Computed values

[TASK] an In vacancy with added 2 H near the interface of amorphous HfO2 on amorphous In2O3, 0.8 Å into the amorphous In2O3 from interface 1 (remark: one site in one model; the glass itself may hold the carrier; includes a wider rearrangement of the stack; involves a charge at which the stack's own anions bond to each other; the same calculation in HSE06 missed its lab check): thermodynamic transition level ε(+4/+3) relative to the valence band maximum of amorphous In2O3 = 0.28 eV, thermodynamic transition level ε(+3/0) relative to the valence band maximum of amorphous In2O3 = 0.07 eV